DFT results

At the rev-vdW-DF2 level, the reaction cyclo[C(CHCH3)CHCH(O)CHCH]* + O* → cyclo[C(CCH3)CHCH(O)CHCH]* + OH* on Ru(10-11) (remark: a lower path, on which other bonds change too, may exist) shows a C-H distance in the transition state (breaking bond) of 1.60 Å, a H-O distance in the transition state (forming bond) of 1.30 Å, a magnitude of the transition state's imaginary frequency (rigid slab) of 1573 cm-1, a net Bader charge on the adsorbate in the transition state of -1.75 e and a zero-point correction to the forward barrier of -0.15 eV.
According to rev-vdW-DF2, the reaction Mo(CH2CHCH2)* → Mo(CH2CHCH)* + H* on Mo(110) has a C-H distance in the transition state (breaking bond) of 1.53 Å, a magnitude of the transition state's imaginary frequency (rigid slab) of 999 cm-1, a net Bader charge on the adsorbate in the transition state of -1.06 e and a zero-point correction to the forward barrier of -0.15 eV.
According to rev-vdW-DF2, the reaction cyclo[C(CHCH3)CHCHCHCH]* → cyclo[C(CHCH2)CHCHCHCH]* + H* on Ir(211) has a C-H distance in the transition state (breaking bond) of 1.44 Å, a magnitude of the transition state's imaginary frequency (rigid slab) of 762 cm-1, a net Bader charge on the adsorbate in the transition state of -0.21 e and a zero-point correction to the forward barrier of -0.13 eV.
At the rev-vdW-DF2 level, the reaction HCOO* → CO2* + H* on Rh(111) precovered with 6.0 CO per nm² (1.01 nm² cell) (remark: the barrier may be too high, as the path starts above the reactants' lowest state) shows a C-H distance in the transition state (breaking bond) of 1.39 Å, a magnitude of the transition state's imaginary frequency (rigid slab) of 262 cm-1, a net Bader charge on the adsorbate in the transition state of -0.29 e and a zero-point correction to the forward barrier of -0.17 eV.